Simulation summary

monoclinic YCuTeSe (space group #14) by r2SCAN meta-GGA -> r2SCAN high-frequency relative permittivity 11.68
In2TeSe (space group R3m) by r2SCAN meta-GGA -> r2SCAN high-frequency relative permittivity 7.50